DFT results

crystal; case; method; remark; energy of the transition state less that on the clean surface, both relative to the gas [eV]
the reaction SiH3Cl* → SiH3* + Cl* on Si-terminated NiSi2(111) precovered with 9.5 Cl per nm²; 1.15 nm² cell; RPBE//rev-vdW-DF2; "the surface itself rearranges; the layer rearranges into a higher form than its reference, and a lower one may exist; it binds differently on the clean surface"; 3.42
Rh(111) surface step HCOOH(a) → COOH(a) + H(a) (1.9 MeCp/nm² preadsorbed); 1.57 nm² cell; RPBE//rev-vdW-DF2; "the clean surface's cell may differ in width; the clean surface's value is doubtful"; 0.06
reaction IrCp(CO)2* → IrCp(CO)* + CO* on Ir(111) precovered with 5.6 CO per nm²; 1.61 nm² cell; RPBE//rev-vdW-DF2; it binds differently on the clean surface; 2.19
reaction Cu(dmap)2* → Cu(CH3N(CH3)CH2C(CH3)O)(dmap)* + H* on Al-terminated θ-CuAl2(001) precovered with 15.9 Al per nm²; 1.83 nm² cell, dmap: 1-dimethylamino-2-propoxide; optB88-vdW//rev-vdW-DF2; "the same calculation in rev-vdW-DF2 missed its lab check on clean surfaces' barriers; the clean surface was searched harder than the layer; it binds differently on the clean surface"; 0.48
reaction CH3OH* → CH3* + OH* on Ru(0001) precovered with 1.9 (MeCp) per nm²; 1.59 nm² cell; rev-vdW-DF2; "this method missed its lab check on clean surfaces' barriers; the clean surface's cell may differ in width"; -0.07
reaction RhF6* → RhF5* + F* on Si-terminated MnP-type RhSi(011) (axes b < a < c) precovered with 10.1 F per nm²; 1.58 nm² cell; optB88-vdW//rev-vdW-DF2; "the same calculation in rev-vdW-DF2 missed its lab check on clean surfaces' barriers; the layer has a lower arrangement that the search missed; the saddle has no imaginary mode on a rigid slab; a structure isn't fully relaxed; the surface itself rearranges; the layer rearranges into a higher form than its reference, and a lower one may exist; may include a further rebuilding of the surface"; 0.84
Si3H8* → SiH3SiH2SiH2* + H* on Cl-precovered, Si-terminated tetragonal WSi2(112) (8.0 Cl/nm²); 1.24 nm² cell; rev-vdW-DF2; "this method missed its lab check on clean surfaces' barriers; the layer has a lower arrangement that the search missed; the surface itself rearranges; counts from the reactant's rearranged layer; the top may be too high, as its layer is in a higher form than the reactant's; may include a further rebuilding of the surface; it binds differently on the clean surface"; 0.51
reaction Ni(CH2CHCH2)(Cp)* → Ni(CH2CHCH)(Cp)* + H* on Al/Ni-terminated NiAl(110) precovered with 3.0 (Cp) per nm²; 1.64 nm² cell; r2SCAN+rVV10//rev-vdW-DF2; "the same calculation in rev-vdW-DF2 missed its lab check on clean surfaces' barriers; the barrier may be too high, as the path starts above the reactants' lowest state; the clean surface was searched harder than the layer; the clean surface's cell may differ in width"; 0.84
reaction MoO2(acac)2* → MoO(acac)2* + O* on Mo(110) precovered with 4.6 O per nm²; 1.75 nm² cell, acac: acetylacetonate; RPBE//rev-vdW-DF2; "the barrier may be too high, as the path starts above the reactants' lowest state; the saddle has no imaginary mode on a rigid slab; it binds differently on the clean surface"; 0.89
the reaction AlH3(N(CH3)3)* → AlH2(N(CH3)3)* + H* on Al-terminated Al3Ti(110) precovered with 3.6 N(CH3)2 per nm²; 1.4 nm² cell; optB88-vdW//rev-vdW-DF2; "the same calculation in rev-vdW-DF2 missed its lab check on clean surfaces' barriers; the layer rearranges into a higher form than its reference, and a lower one may exist; it binds differently on the clean surface"; 1.13
reaction Ru(CO)4* → Ru(CO)3* + CO* on Ru/Si-terminated CsCl-type RuSi(110) precovered with 10.3 H per nm²; 0.97 nm² cell; optB88-vdW//rev-vdW-DF2; "the same calculation in rev-vdW-DF2 missed its lab check on clean surfaces' barriers; the layer rearranges into a higher form than its reference, and a lower one may exist; only an estimate, as no saddle converged; the clean surface's value is doubtful"; 0.36
SiH3Cl* → SiH2Cl* + H* step on a CoSi(100) slab with Co/Si termination and 3.2 Me-amd per nm² already adsorbed; 1.56 nm² cell, Me-amd: N,N'-dimethylacetamidinate; rev-vdW-DF2; "this method missed its lab check on clean surfaces' barriers; the layer has a lower arrangement that the search missed; the surface itself rearranges; the layer rearranges into a higher form than its reference, and a lower one may exist; the clean surface's cell may differ in width"; 0.88
dissociation SiH3CH3* → SiH2CH3* + H* on the mixed Ni/Si-terminated NiSi(111) surface precovered with 1.9 dmap per nm²; 1.54 nm² cell, dmap: 1-dimethylamino-2-propoxide; rev-vdW-DF2; "this method missed its lab check on clean surfaces' barriers; the layer has a lower arrangement that the search missed; the saddle has no imaginary mode on a rigid slab; the barrier may be too low, as DFT didn't follow the whole path; the clean surface's cell may differ in width; the top lies below the separated reactants or products"; -0.12
the reaction SiH3Cl* → SiH2Cl* + H* on Si-terminated Mo3Si(110) precovered with 8.9 Cl per nm²; 1.35 nm² cell; RPBE//rev-vdW-DF2; "the saddle has no imaginary mode on a rigid slab; the layer rearranges into a higher form than its reference, and a lower one may exist; DFT didn't follow the whole path; it binds differently on the clean surface"; 2.88
AlH(CH3)2* → Al(CH3)2* + H* on the Al-terminated RuAl(100) surface with 11.2 CO/nm² preadsorbed; 1.07 nm² cell; optB88-vdW//rev-vdW-DF2; "the same calculation in rev-vdW-DF2 missed its lab check on clean surfaces' barriers; the surface itself rearranges; the layer rearranges into a higher form than its reference, and a lower one may exist; it binds differently on the clean surface"; 2.41
surface reaction Ir(PF3)* ⟶ Ir* + PF3* over Si-terminated IrSi (011) (b < a < c) bearing 16.5 Si per nm² of precoverage; 1.57 nm² cell; rev-vdW-DF2; "this method missed its lab check on clean surfaces' barriers; the surface itself rearranges; only an estimate, as no saddle converged; it binds differently on the clean surface"; -1.90